Calculated properties

| crystal | symmetry | system | method | remark | highest-frequency Γ mode without LO–TO splitting [cm-1] |
|---|---|---|---|---|---|
| MoPd5 | Cmmm, #65 | - | DFT-PBEsol | without LO-TO splitting | 225 |
| orthorhombic bismuth metasilicate | Cmc2_1, #36 | -1.5% biaxial strain in the (100) plane, other dimensions held | DFT-PBEsol | without LO-TO splitting | 1017 |